Computed values

DFT-PBEsol gives TiSiC<sub>2</sub> in P3m1 (P3m1 ordered phase, 38% dissimilar pairs) (remark: doubtful: it includes the strain energy of another functional's geometry) an energy relative to the P3m1 order with 25% unlike pairs of 18.21 meV/atom.

DFT (LDA) gives HfSSe in P-3m1 (P-3m1 order with 25% unlike pairs) (remark: doubtful: it includes the strain energy of another functional's geometry) an energy relative to the P3m1 order with 25% unlike pairs of -2.775 meV/atom.

DFT-PBEsol predicts that HfSiC<sub>2</sub> in P3m1 (P3m1 ordered phase, 38% dissimilar pairs) (remark: doubtful: it includes the strain energy of another functional's geometry) has an energy relative to the P3m1 order with 25% unlike pairs of 24.12 meV/atom.

SevenNet-0 (machine-learned potential) gives Al<sub>5</sub>Ga<sub>3</sub>N<sub>8</sub> in P3m1 (P3m1 ordered phase, 12% dissimilar pairs) an energy relative to the P3m1 order with 25% unlike pairs of 2.385 meV/atom.

vdW-DF-cx gives AlGaN<sub>2</sub> in P3m1 (P3m1 ordered phase, 50% dissimilar pairs) (remark: doubtful: it includes the strain energy of another functional's geometry) an energy relative to the P3m1 order with 25% unlike pairs of 1.590 meV/atom.

DFT (LDA) predicts that ScInN<sub>2</sub> in P3m1 (P3m1 ordered phase, 12% dissimilar pairs) has an energy relative to the P3m1 order with 25% unlike pairs of -19.99 meV/atom.

DFT (LDA) gives ZnCdS<sub>2</sub> in P3m1 (P3m1 ordered phase, 50% dissimilar pairs) an energy relative to the P3m1 order with 25% unlike pairs of 0.640 meV/atom.

PBE+D3(BJ) gives Ga4TeSe2S in P3m1 (P3m1 order with 0% unlike pairs) an energy relative to the P3m1 order with 25% unlike pairs of 0.110 meV/atom.

DFT (LDA) gives ZnMgSe<sub>2</sub> in P3m1 (P3m1 ordered phase, 38% dissimilar pairs) (remark: doubtful: it includes the strain energy of another functional's geometry) an energy relative to the P3m1 order with 25% unlike pairs of 2.563 meV/atom.

PBEsol+D3(BJ) predicts that Ga3Al5As8 in P3m1 (P3m1 order with 38% unlike pairs) (remark: doubtful: it includes the strain energy of another functional's geometry) has an energy relative to the P3m1 order with 25% unlike pairs of 0.525 meV/atom.

PET-MAD-S 1.6 (machine-learned potential) predicts that SnSiC<sub>2</sub> in P6<sub>3</sub>mc (P3m1 ordered phase, 50% dissimilar pairs) has an energy relative to the P3m1 order with 25% unlike pairs of -6.320 meV/atom.

DFT-r2SCAN predicts that GaInP<sub>2</sub> in P3m1 (P3m1 ordered phase, 38% dissimilar pairs) (remark: doubtful: it includes the strain energy of another functional's geometry) has an energy relative to the P3m1 order with 25% unlike pairs of 0.116 meV/atom.